{"compound": "Ir7Cd", "space_group": "Immm", "method": "PET-MAD-S 1.6 (machine-learned potential)", "volume per atom [Å^3/atom]": 15}
{"compound": "NaAcPb2SeS3", "space_group": "Imm2", "method": "SevenNet-l3i5 (machine-learned potential)", "volume per atom [Å^3/atom]": 28}
{"compound": "TiNb5Ge2", "space_group": "Amm2", "method": "r²SCAN+D3(BJ)-ATM", "volume per atom [Å^3/atom]": 17}
{"compound": "In4Al2P3As3", "space_group": "Cm", "method": "PET-OMat-S (machine-learned potential)", "volume per atom [Å^3/atom]": 26}
{"compound": "Hf6In2N", "space_group": "P-3m1", "method": "rVV10", "volume per atom [Å^3/atom]": 20}
{"compound": "ordered RhGa0.25Al0.75", "space_group": "P4/mmm", "method": "DFT-PBEsol", "volume per atom [Å^3/atom]": 13}
{"compound": "TaNb2W13", "space_group": "Amm2", "method": "DFT-PBEsol", "volume per atom [Å^3/atom]": 16}
{"compound": "LiAl4InS4Se4", "space_group": "P-42m", "method": "PET-OMAD-S (machine-learned potential)", "volume per atom [Å^3/atom]": 23}
{"compound": "Mg2HgZnTe4", "space_group": "P3m1", "method": "DFT-r2SCAN", "volume per atom [Å^3/atom]": 33}
{"compound": "ordered WGe0.5Si1.5", "space_group": "Immm", "method": "DFT-PBEsol", "volume per atom [Å^3/atom]": 14}
{"compound": "BaIrRhB2", "space_group": "I-4m2", "method": "SevenNet-l3i5 (machine-learned potential)", "volume per atom [Å^3/atom]": 18}
{"compound": "AuCuSn2", "space_group": "P-3m1", "method": "PET-OMAD-S (machine-learned potential)", "volume per atom [Å^3/atom]": 20}
{"compound": "HfZrPt2Pd4", "space_group": "P4/mmm", "method": "PET-OMAD-S (machine-learned potential)", "volume per atom [Å^3/atom]": 16}
{"compound": "CaMg2Ag4", "space_group": "I4/mmm", "method": "DFT-r2SCAN", "volume per atom [Å^3/atom]": 20}
{"compound": "NbW3Rh4Ni8", "space_group": "I4/mmm", "method": "MACE-MPA-0 (machine-learned potential)", "volume per atom [Å^3/atom]": 13}
{"compound": "Ti4V2Co5Ir", "space_group": "Cm", "method": "DFT-PBEsol", "volume per atom [Å^3/atom]": 13}